Ca2LiNTe (space group P4/mmm, No. 123) | DFT (PBEsol) | formation enthalpy -1.16 eV per atom
YTa2Ni2 (space group I4/mmm) | MACE-MPA-0 (machine-learned potential) | formation enthalpy -0.15 eV per atom
ordered Na0.5K0.5Br (space group Fm-3m, No. 225) | LAK | formation enthalpy -1.89 eV per atom
CdMg2S4Zn (space group Cm, No. 8) | BLYP+D3 | formation enthalpy -1.35 eV per atom
BaFeCoP2 (space group I-4m2) | MACE-MPA-0 (machine-learned potential) | formation enthalpy -0.83 eV per atom
Hf2Ga (space group I4/mmm) | RPA@r2SCAN | formation enthalpy -0.34 eV per atom
CoO6Sr3 (space group C2/m, No. 12) | r2SCAN+rVV10 | formation enthalpy -2.15 eV per atom
HfIn5Pt4 (space group C2/m, No. 12) | hybrid DFT (HSE06) | formation enthalpy -0.75 eV per atom